Simulation summary

Si, pair made of aluminum at a substitutional site and gallium at a substitutional site, ground-state structure at each charge state q by DFT-HSE06 => (-/0) thermodynamic transition level above the valence band edge 0.50 eV, pressure coefficient of ε(0/-1) − E_V -11 meV/GPa, linear pressure coefficient of E_CBM − ε(0/-1) -6 meV/GPa
S at the (310)[001] Σ5 STGB of bcc Mo, GB solute coverage = 1.27 atoms nm⁻² by DFT-PBEsol (remark: the same calculation in r2SCAN missed its lab check) => solute segregation energy from its most stable site in bulk Mo to the most favourable segregation site (negative for exothermic segregation) -2.05 eV
amorphous silicon nitride with excess silicon and 13 at.% incorporated H (SiN:H, simulated as Si52N56H16), reaction Si-Si + HF → Si-F + H-Si of one molecule with one Si-Si bond, at one 2.44 Å bond picked for a low product, with the attacked Si bonded to 3 N and 1 Si, and the leaving Si to 3 N and 1 Si at angles of 90°, 114° and 119° to the bond by r2SCAN+rVV10 (remark: this method missed its lab check on reaction energies; the glass is a bond-switching model) => reaction free energy (25 °C, 1 bar of each gas) -1.29 eV, reaction free energy (400 °C, 1 bar of each gas) -0.68 eV, reaction free energy (900 °C, 1 bar of each gas) 0.10 eV
bare Ru(0001), reaction MoO2Cl2 → MoO2Cl* + Cl* at a full inhibitor layer of acetic acid (bound by AcOH → C2H3O2* + ½ H2; 7.6 per nm²), 1.57 nm² cell by r2SCAN+rVV10 (remark: the inhibitors move aside, over an unknown barrier) => reacting Mo-Cl distance at the transition state 2.60 Å, reacting Cl-Ru distance at the transition state 2.86 Å
bare, unpassivated (0001) surface of the α polymorph of Al2O3, O atom (bonded to C and Si; one of 3 alike) of intact adsorbed Si(OEt)4, θ = 0.73 nm⁻² by HSE06 ΔSCF on r2SCAN+rVV10 geometries (remark: its lab check passed, but had no case like this) => BE(O 1s) relative to E_vac of the surface prior to adsorption (single-line experimental calibration) 538.00 eV, O 1s core-level shift with respect to the substrate line 2.76 eV
*SiI2CH2CHCH2 → *CH2CHCH2 + *SiI2 on the Si-terminated (111) facet of CoSi2 by optB88-vdW//rev-vdW-DF2 (remark: not checked against measurements) => ΔE of reaction with adsorbates at infinite separation 0.17 eV
amorphous InGaZnO4 with a low mass density of 5.53 g cm⁻³, H atom (neighbours In at 1.68 Å (which has 3 O); nearest O at 2.36 and 2.58 Å) at an O vacancy holding one H (charge 0; as H on metal; the missing O was bonded to 2 In and 1 Zn; nearest metals In at 1.9 Å, In at 2.3 Å, Zn at 2.4 Å, In at 3.2 Å and Zn at 3.3 Å) by HSE06 on r2SCAN geometries (remark: a learned potential made the glass; this form is never the stable one in HSE06) => s contribution to the local spin moment in the PAW sphere 0.016 electrons
sinoite (Si2N2O), pair made of a carbon substitutional on nitrogen and a carbon substitutional on nitrogen, charge +1, spin 1/2, about C1 symmetry, nucleus: Si with 1 O at 1.61 Å, 2 N at 1.72 Å and 1 C at 1.87 Å, 1.87 Å from the atom with the most spin by DD-PBE0 on HSE06 geometries (remark: this charge is never the stable one) => net unpaired spin inside the atomic Voronoi polyhedron 0.001 electrons